Calculated properties

| compound | space group | case | functional | remark | surface formation energy [J m-2] |
|---|---|---|---|---|---|
| Ba-Pd-Sn compound BaPdSn3 | I4mm, No. 107 | (100)-oriented surface, slab thickness = 9.8 Å | r2SCAN+SOC | doubtful: it includes the strain energy of another functional's geometry | 0.6 |
| calcium palladium gallium germanide (Ca3PdGa3Ge2) | P-62m, No. 189 | (10-10)-oriented surface, slab thickness = 6.0 Å | HISS | doubtful: it includes the strain energy of another functional's geometry | 1.1 |
| ordered AlAs0.5Sb0.5 | Pmc21, No. 26 | (010)-oriented surface, slab thickness = 7.2 Å | r2SCAN | - | 0.6 |
| In2Au2Sn | P21/m | (010) surface, 7.1 Å film | LDA | doubtful: it includes the strain energy of another functional's geometry | 0.9 |
| Au-Ag-Zn compound Au2AgZn4 | R-3m, No. 166 | (0001)-oriented surface, slab thickness = 13.8 Å | GAM | - | 0.5 |
| MoCr | Pm-3m | (110) surface, 6.3 Å film | HSE12s | doubtful: it includes the strain energy of another functional's geometry | 3.7 |
| Li-Au-Sn compound Li2AuSn2 | I41/amd, No. 141 | (001)-oriented surface, slab thickness = 14.7 Å | r2SCAN+SOC | doubtful: it includes the strain energy of another functional's geometry | 1.0 |
| SrZn2 | P63/mmc | (11-20) surface, 8.7 Å film | SevenNet-0 (machine-learned potential) | - | 0.5 |
| Co6BSn2 | Fm-3m, No. 225 | (111)-oriented surface, slab thickness = 12.9 Å | PBEsol | - | 2.0 |
| CuGePS | R3m, No. 160 | (11-20)-oriented surface, slab thickness = 3.7 Å | PBEsol | - | 0.6 |
| Zr-Pt-Ga compound Zr4PtGa | I422, No. 97 | (100)-oriented surface, slab thickness = 13.3 Å | r2SCAN | - | 2.0 |
| In2Ga2P3As | P3m1, No. 156 | (11-20)-oriented surface, slab thickness = 10.1 Å | r2SCAN | - | 0.5 |
| pyrite-type GeN2 | - | (001)-oriented surface, slab thickness = 4.7 Å | LDA | doubtful: it includes the strain energy of another functional's geometry | 2.0 |
| Ba-Zr-Ir compound BaZrIr | P4/nmm, No. 129 | (100)-oriented surface, slab thickness = 7.0 Å | r2SCAN+SOC | - | 1.1 |
| strontium oxide (Sr5O4) | I4/m, No. 87 | (101)-oriented surface, slab thickness = 8.8 Å | SevenNet-0 (machine-learned potential) | - | 0.2 |
| Hf-Ti-Al compound HfTi2Al2 | P4/mbm, No. 127 | (100)-oriented surface, slab thickness = 7.4 Å | r2SCAN+SOC | doubtful: it includes the strain energy of another functional's geometry | 2.1 |
| Hf-Zr-Nb-Sn compound HfZrNb2Sn2 | I4mm, No. 107 | (100)-oriented surface, slab thickness = 6.0 Å | HSE06 | doubtful: it includes the strain energy of another functional's geometry | 2.1 |
| copper hafnium sulfide (Cu2HfS3) | P21/m, No. 11 | (100)-oriented surface, slab thickness = 12.1 Å | r2SCAN+D3(BJ)-ATM | - | 0.5 |
| VPtGa | I4mm | (100) surface, 9.7 Å film | HISS | doubtful: it includes the strain energy of another functional's geometry | 2.1 |
| Sr-Cu-Al compound Sr4Cu2Al3 | C2/m, No. 12 | (110)-oriented surface, slab thickness = 11.7 Å | BEEF-vdW | doubtful: it includes the strain energy of another functional's geometry | 0.7 |
| Sc4FeGa3 | P4/mmm | (110) surface, 6.8 Å film | PBEsol | - | 1.6 |
| Ta-Nb compound Ta2Nb5 | I4/mmm, No. 139 | (110)-oriented surface, slab thickness = 11.6 Å | HSE06 | doubtful: it includes the strain energy of another functional's geometry | 2.4 |
| Ta-Zn compound TaZn3 | P63/mmc, No. 194 | (0001)-oriented surface, slab thickness = 15.5 Å | r2SCAN+SOC | - | 1.9 |
| trigonal Na3InCl6 | - | (0001)-oriented surface, slab thickness = 12.4 Å | LDA | doubtful: it includes the strain energy of another functional's geometry | 0.1 |
| Ti-Ta-Mo compound TiTaMo2 | P4mm, No. 99 | (110)-oriented surface, slab thickness = 4.4 Å | EAM (force field) | - | 1.9 |
| MgHg2SSe2 | Cmc21, No. 36 | (100)-oriented surface, slab thickness = 12.7 Å | HSE12 | doubtful: it includes the strain energy of another functional's geometry | 0.2 |
| Mg2Pb2SnS5 | R3m | (11-20) surface, 3.9 Å film | HSE06 | - | 0.1 |
| MnCo3Ga4 | P4/mmm | (110) surface, 7.9 Å film | HSE06 | doubtful: it includes the strain energy of another functional's geometry | 0.9 |
| Hf-Zn compound Hf5Zn | P4/mmm, No. 123 | (110)-oriented surface, slab thickness = 8.9 Å | PBEsol | - | 1.8 |
| Ca-Mg-Sc-Zn compound CaMgSc2Zn4 | R-3m, No. 166 | (10-10)-oriented surface, slab thickness = 5.4 Å | PBEsol | - | 1.0 |
| sodium cadmium titanium oxide (Na2CdTiO4) | I-4, No. 82 | (100)-oriented surface, slab thickness = 12.7 Å | LDA | doubtful: it includes the strain energy of another functional's geometry | 1.0 |
| Mn-Fe-Co compound MnFe3Co | Cm, No. 8 | (010)-oriented surface, slab thickness = 5.9 Å | PBEsol | - | 2.9 |